1. YLuAl₂O₆ (space group P3̄m1), (0001) plane strained biaxially by +0.8%: MACE-MPA-0+D3(BJ) (machine-learned potential) E(ε) − E(0) 0.959 meV/atom, average of the two in-plane principal stresses (tension taken as positive) 1.659 GPa
2. P₂Se₅ (space group Fdd2), (100) plane strained biaxially by -1.2%: optB88-vdW E(ε) − E(0) 0.655 meV/atom, average of the two in-plane principal stresses (tension taken as positive) -0.315 GPa
3. KLaNBr (space group R3m), (112̄0) in-plane biaxial strain of +1.6%, no out-of-plane cell relaxation: PET-OMat-S+D3(BJ) (machine-learned potential) E(ε) − E(0) 3.873 meV/atom, average of the two in-plane principal stresses (tension taken as positive) 1.497 GPa
4. Al₂AsSb (space group R3m), (0001) plane strained biaxially by -0.75%: PBE+D3 E(ε) − E(0) 1.222 meV/atom, average of the two in-plane principal stresses (tension taken as positive) -1.001 GPa
5. IrO2 (space group P42/mnm), -1% biaxial strain in the (110) plane: PET-MAD-S 1.6 (machine-learned potential) E(ε) − E(0) 4.869 meV/atom, average of the two in-plane principal stresses (tension taken as positive) -7.607 GPa
6. antiperovskite Ca3SnO (space group Pm-3m), -1.5% biaxial strain in the (001) plane: optB86b-vdW E(ε) − E(0) 4.297 meV/atom, average of the two in-plane principal stresses (tension taken as positive) -2.120 GPa
7. Ba2ZrTiO6 (space group Pmm2), -0.75% biaxial strain in the (001) plane: AM05 (remark: doubtful: it includes the strain energy of another functional's geometry) E(ε) − E(0) -2.688 meV/atom
8. OsGe (space group P2₁3), (111) plane strained biaxially by +0.8%: DFT-PBE E(ε) − E(0) 2.331 meV/atom, average of the two in-plane principal stresses (tension taken as positive) 3.031 GPa